Compound	Space group	System	Method	Remark	Result	observed
quartz-type germania(0001) surface	-	9.4 Å thin film	DFT-PBE	doubtful: it includes the strain energy of another functional's geometry	surface energy σ 1.07 J/m²	-
hexagonal iron germanide(10-10) surface	P6/mmm	5.7 Å thin film	CHGNet 0.3.0 (machine-learned potential)	-	surface energy σ 1.10 J/m²	-
Ge2LaNbO8	I-4m2	-	DFT-PBEsol	-	εs 19.5	-
bcc bismuth	-	-	DFT-PBEsol	-	bulk elastic modulus 60 GPa	Bi (R-3m): bulk modulus 30 GPa
Sn2Pb2Ge4SeS7	Cm	-	DFT (LDA)	-	calculated bandgap 0.86 eV	-
intermetallic RuCo	P2/m	-	PW91	-	magnetization M 0.50 Bohr magnetons per atom	-
wurtzite aluminum nitride	P63mc	-	HSE06+D3(BJ)	-	calculated bandgap 5.41 eV	band gap 6.28 eV (hexagonal, 0 K)
intermetallic CrFeCoZn(110) surface	F-43m	4.1 Å thin film	DFT (LDA)	-	vacuum work function 4.45 eV	-
Cd2SnO4	Pbam	(010) surface, 5.0 Å film	PET-OMAD-S (machine-learned potential)	-	surface energy σ 0.93 J/m²	-
AlAsGaP(010) surface	Cm	11.8 Å thin film	DFT-PBE	doubtful: it includes the strain energy of another functional's geometry	surface energy σ 0.72 J/m²	-
Mg2CdZn3O6 (magnesium cadmium zinc oxide)	R3	-	SevenNet-l3i5 (machine-learned potential)	-	GH 36.91 GPa; Young's modulus (Voigt–Reuss–Hill average) 100.0 GPa; highest zone-center phonon frequency of the computed cell 556.5 cm^-1; enthalpy of mixing ΔH_mix from the P3m1 end members MgZnO2 and CdZnO2 -3.943 meV/atom; Poisson's ratio νH in the Hill approximation 0.355; longitudinal sound velocity vl (polycrystalline) 5.838 km s⁻¹	-
In3AlGa2Zn3O12	Cm	-	HSE06@PBE	-	calculated bandgap 3.29 eV	-